NaIO2F2 (space group Cmcm) was studied in r2SCAN meta-GGA, where its optical dielectric constant equals 2.60, its minimum optical phonon frequency at q = 0 equals 43 1/cm, its highest Γ-point phonon frequency including LO–TO splitting equals 884 1/cm, its wavenumber of the lowest infrared-active vibration equals 66 1/cm and its static birefringence equals 1.18.